YSc<sub>2</sub>HfN<sub>4</sub> [P2/m] / DFT (r2SCAN) / nearest neighbours (Sc–N): 2.25 Å / nearest neighbours (Hf–N): 2.26 Å / nearest neighbours (Y–N): 2.35 Å
MoRu<sub>2</sub> [C2/m] / DFT (r2SCAN) / nearest neighbours (Ru–Ru): 2.62 Å / nearest neighbours (Mo–Ru): 2.63 Å
RhPd<sub>14</sub>Zn [Amm2] / DFT (r2SCAN) / nearest neighbours (Pd–Zn): 2.71 Å / nearest neighbours (Rh–Pd): 2.72 Å / nearest neighbours (Pd–Pd): 2.73 Å
CaMnO2Br [C2/m] / r²SCAN+U / nearest neighbours (Mn–O): 1.88 Å / nearest neighbours (Ca–O): 2.30 Å / nearest neighbours (Ca–Br): 2.97 Å
Li<sub>3</sub>PaS<sub>4</sub> [P2/c] / DFT (r2SCAN) / nearest neighbours (Pa–S): 2.55 Å / nearest neighbours (Li–S): 2.56 Å
SrCo<sub>2</sub>Al<sub>9</sub> [I4<sub>1</sub>/amd] / DFT (r2SCAN) / nearest neighbours (Co–Al): 2.52 Å / nearest neighbours (Al–Al): 2.61 Å / nearest neighbours (Sr–Al): 3.31 Å
RbNaSc2Cl8 [R-3] / r²SCAN+rVV10 / nearest neighbours (Sc–Cl): 2.32 Å / nearest neighbours (Na–Cl): 2.77 Å / nearest neighbours (Rb–Cl): 3.57 Å
K<sub>3</sub>CdBr<sub>5</sub> [I4/mcm] / r²SCAN+rVV10 / nearest neighbours (Cd–Br): 2.58 Å / nearest neighbours (K–Br): 3.19 Å